Simulation summary

HISS run on N replacing O near the interface of an amorphous HfO2 layer on amorphous InGaZn4O7, d = 2.9 Å from interface 2 into a-InGaZn4O7, first shell 1 Ga / 3 Zn (remark: one site in one model; a metastable level in HSE06; the same calculation in HSE06 missed its lab check) finished: Fermi level above the amorphous InGaZn4O7 VBM at which charge states 0 and -1 have equal formation energy = 2.29 eV